When Pb2Bi2Cu2O4TeSe (No. 51) is calculated with r2SCAN+rVV10, the shear modulus is 27 GPa and the Young's modulus is 68 GPa.

We ran r2SCAN+rVV10 on ZnI2 (No. 156) and found that its bulk modulus is 18 GPa.

When Rb5AgP2 (No. 194) is calculated with r2SCAN+rVV10, the density is 3.45 g/cm³, the energy above competing phases is -2 meV/atom and the cohesive energy is 2.16 eV/atom.

We ran r²SCAN on Mn2Fe7Si3(110) surface (No. 63) (remark: perhaps lowered by a distortion) and found that its surface energy is 2.38 J/m².

We ran r²SCAN on YNiGe2(131) surface (No. 63) (remark: on (131), next to Ni) and found that its barrier to splitting adsorbed H2 in r2SCAN is 0.26 eV and its transition-state energy for splitting H2 in r2SCAN is -0.14 eV.

We ran r²SCAN on Ni2RuSi6 (No. 164) and found that its shear modulus is 59 GPa and its Young's modulus is 158 GPa.

When the (112) surface of NdVO3 (Pnma) is calculated with r²SCAN (remark: on (112), C next to V, H to O and V), the barrier to splitting gaseous CH4 in r2SCAN is 0.89 eV, the barrier to splitting adsorbed CH4 in r2SCAN is 1.11 eV and the transition-state energy for splitting CH4 in r2SCAN is 0.89 eV.

When 6R-TaS2 (scheme: MBD-FI, parts: layers) is calculated with HSE06+MBD-FI (on r2SCAN+rVV10's structures), the exfoliation energy in HSE06+MBD-FI is 21.2 meV/Å².

When CaYAlSi (Amm2) is calculated with GGA-PBEsol, the net magnetic moment is 0.00 μB per atom.

We ran HSE on YInSe2 (No. 166) and found that its calculated least direct gap is 2.06 eV and its calculated band gap with spin-orbit coupling is 1.15 eV.

When the (10-10) surface of BeWN2 (P63mc) is calculated with r2SCAN+rVV10, the surface energy is 2.83 J/m².

We ran r2SCAN+rVV10 on NaIr3GaAl2 (No. 129) and found that its bulk modulus is 89 GPa.

When Mn3Si (I-4) is calculated with r²SCAN, the formation energy is -0.20 eV per atom. When Mn3Si (Fm-3m) is measured, the formation enthalpy is -114 kJ/mol (298 K).

We ran r2SCAN+rVV10 on orthorhombic Bi2S3 and found that its calculated least direct gap is 1.64 eV. Experimentally, Bi2S3 (Pnma) has a smallest direct gap of 1.7 eV (electrodeposited film).

We ran r2SCAN+rVV10 on Be4P2BrCl (No. 121) and found that its density is 2.67 g/cm³ and its cohesive energy is 3.78 eV/atom.

We ran HSEsol on Al31BiSb16As16 (No. 3) (no spin) and found that its calculated band gap is 0.81 eV.

We ran HSE on Pr4O5Te (No. 164) (remark: 4f levels left out) and found that its calculated least direct gap is 2.00 eV and its calculated band gap with spin-orbit coupling is 1.43 eV.

We ran r2SCAN+rVV10 on Ca2BeSb2(100) surface (No. 122) and found that its ionization potential is 3.94 eV.

We ran r²SCAN on Sr2CoTaO6 (No. 225) and found that its formation energy is -2.83 eV per atom.

We ran r²SCAN on Mo2BC(010) surface (No. 63) (remark: on (010), C next to Mo, H to C) and found that its energy of CH4's fragments side by side in r2SCAN is 0.46 eV.

When NaSr5GeSe5 (Pm) is calculated with HSE, the calculated band gap is 2.05 eV.

We ran HSE on Bi2Ge2S5 (P-3m1) and found that its calculated least direct gap is 1.09 eV and its calculated band gap with spin-orbit coupling is 0.69 eV.

When MoGa3Al12Sb15P (R3m) is calculated with r2SCAN+rVV10, the formation energy is -0.16 eV per atom.

We ran r2SCAN+rVV10 on 2H-MoTe2(0001) surface (No. 194) and found that its surface energy is 0.19 J/m².